Simulation summary

PtPdSi₂ (space group P2₁/m, #11) by LDA => DOS within ~0.4 eV of EF 0.260 states/eV per atom
ordered Zr₀.₂₅Ti₀.₇₅Si (space group Pm, #6) by LDA => DOS within ~0.4 eV of EF 0.394 states/eV per atom
RuCo₂NiSi₈ (space group C2/m, #12), (010) biaxial strain, ε = -1% by PBE (remark: doubtful: the average over energy may be far from the value at the Fermi level itself, and can even change the other way) => DOS within ~0.4 eV of EF 0.368 states/eV per atom
ZrTiV4Si12 (space group P2), +2.25% shear strain between [100] and [010] by PBEsol => DOS within ~0.4 eV of EF 0.365 states/eV per atom, E_strained − E_unstrained 2.479 meV per atom, shear stress component 2.677 GPa
CoNi₃Si₈ (space group Pmmm, #47), under uniaxial strain of +3.6% in the [001] direction, other dimensions fixed by PBEsol (remark: doubtful: the k-mesh, or the interpolation on it, may be too coarse) => DOS within ~0.4 eV of EF 0.221 states/eV per atom
SnSi₅Ge₅C (space group Pm, #6), ε_[100] = +2%, uniaxial by RPBE => DOS within ~0.4 eV of EF 0.114 states/eV per atom
Nb4VCr2N7 (space group C2/m) by r2SCAN => DOS within ~0.4 eV of EF 0.382 states/eV per atom, DOS spin polarization near EF 17.06 %, maximum site-projected spin moment 2.263 μ_B
MgCo6Ge6 (space group P6/mmm) by PBE => DOS within ~0.4 eV of EF 0.545 states/eV per atom
HfZr2TaSe8 (space group C2/m) by PBE+D3(BJ) (remark: doubtful) => DOS within ~0.4 eV of EF 0.283 states/eV per atom
ordered SnSe₁.₅Te₀.₅ (space group Pmn2₁, #31) by LDA => DOS within ~0.4 eV of EF 0.243 states/eV per atom
WMoN2 (space group P3m1), +1.2% biaxial strain in the (0001) plane by PBE => DOS within ~0.4 eV of EF 0.718 states/eV per atom, E_strained − E_unstrained 3.842 meV per atom, average in-plane stress (σxx + σyy)/2 (tensile > 0) 3.973 GPa
WRe3O12 (space group Pm), on the lattice of WMo3O12 by WC (remark: doubtful) => DOS within ~0.4 eV of EF 0.338 states/eV per atom
PbSi₂ (space group P3m1, #156) by PBE => DOS within ~0.4 eV of EF 0.242 states/eV per atom
MgMn₄O₈ (space group F4̄3m, #216) by SCAN => DOS within ~0.4 eV of EF 0.304 states/eV per atom, DOS spin polarization near EF -94.48 %, maximum site-projected spin moment 2.331 μ_B
Ta4AlC3 (space group P63/mmc), -1.2% biaxial strain in the (0001) plane by PBEsol => DOS within ~0.4 eV of EF 0.293 states/eV per atom, E_strained − E_unstrained 6.056 meV per atom, average in-plane stress (σxx + σyy)/2 (tensile > 0) -6.352 GPa
VW₃S₂Se₆ (space group Pm, #6) by GFN1-xTB (tight binding) => DOS within ~0.4 eV of EF 0.366 states/eV per atom, G_Hill 31.06 GPa, Young's modulus (Voigt–Reuss–Hill average) 77.41 GPa
NbWMo₂S₈ (space group Pmm2, #25), sheared by +3% between the [100] and [001] axes by LDA => DOS within ~0.4 eV of EF 0.294 states/eV per atom
NbWZr2Se8 (space group P3m1), at 6 GPa by PBE+D3(BJ) => DOS within ~0.4 eV of EF 0.409 states/eV per atom
delta-MoN (space group P63mc) by r²SCAN+D3(BJ) => DOS within ~0.4 eV of EF 0.356 states/eV per atom
ordered TiNbSi₁.₂₅Ge₀.₇₅ (space group Pm, #6), ε_[100] = -1.5%, uniaxial by PBE => DOS within ~0.4 eV of EF 0.547 states/eV per atom
AlB2Sb3 (space group P3m1) by vdW-DF-cx => DOS within ~0.4 eV of EF 0.357 states/eV per atom
Sn₂Sb₂Te₅ (space group P1̄, #2) by MS2 => DOS within ~0.4 eV of EF 0.266 states/eV per atom
Ta3NbS8 (space group Pmm2), +0.5% biaxial strain in the (010) plane by optB88-vdW (remark: doubtful) => DOS within ~0.4 eV of EF 0.633 states/eV per atom
NbWV₂O₈ (space group Cmm2, #35) by PBEsol => DOS within ~0.4 eV of EF 0.432 states/eV per atom, DOS spin polarization near EF 10.36 %, maximum site-projected spin moment 1.418 μ_B
TiIrO₄ (space group Pmmm, #47), under uniaxial strain of +2% in the [010] direction, other dimensions fixed by PBE => DOS within ~0.4 eV of EF 0.293 states/eV per atom, E_strained − E_unstrained 5.947 meV per atom, axial stress under uniaxial loading (tensile positive) 8.846 GPa
ZrV₅CN₅ (space group P3m1, #156), lattice fixed to that of ZrNb₅CN₅ by LDA => DOS within ~0.4 eV of EF 0.609 states/eV per atom
FeRu (space group Pm3̄m, #221), +2% biaxial strain in (001), no Poisson relaxation by r2SCAN => DOS within ~0.4 eV of EF 0.982 states/eV per atom, maximum site-projected spin moment 3.012 μ_B
CrTaTe₄ (space group P2/m, #10), spin-restricted by vdW-DF-cx => DOS within ~0.4 eV of EF 0.817 states/eV per atom
PdAuAg6In4 (space group Cm) by WC => DOS within ~0.4 eV of EF 0.304 states/eV per atom
Li₂Ge₅ (space group P4/mbm, #127) by AM05 (remark: doubtful: the k-mesh, or the interpolation on it, may be too coarse) => DOS within ~0.4 eV of EF 0.280 states/eV per atom
Ni₆Al₇In₂ (space group R3, #146), ε_[11̄00] = +2.4%, uniaxial by PBE => DOS within ~0.4 eV of EF 0.306 states/eV per atom, E_strained − E_unstrained 4.673 meV per atom, axial stress under uniaxial loading (tensile positive) 4.155 GPa
Ta₃V₈W (space group R3m, #160), (0001) biaxial strain, ε = +2.4% by PBEsol => DOS within ~0.4 eV of EF 0.843 states/eV per atom